Simulation summary

* Mg₄CdTl₃ (P4/mmm): r2SCAN crystal density 7.38 g cm⁻³, energy above the convex hull of competing phases 18 meV/atom, cohesive energy of the solid 1.81 eV/atom, electronic density of states at the Fermi level N(EF) 0.34 per eV per atom
* MgGa₂GeN₄ (I-42m): a calculation of effective masses (r2SCAN on HSE06's structure, without spin-orbit coupling) energy of the lowest opposite-spin conduction state above the conduction band minimum 0.00 eV, CB to CB+1 separation ΔE at the CBM k-point 1.18 eV, minimum splitting between the top two valence bands near the VBM 0.00 eV, lowest hole effective mass in any crystal direction 1.05 m_0, hole effective mass in the heaviest direction 1.15 m_0, splitting between the spin-up and spin-down valence band maxima 0.00 eV
* CsTaS₃ (P6₃mc): r2SCAN ΔEf -1.35 eV/atom
* hcp Hf (P63/mmc), (20-21) surface: r2SCAN+rVV10 electron work function 3.94 eV [experiment: Hf (P63/mmc): work function = 3.53 eV (thermionic)]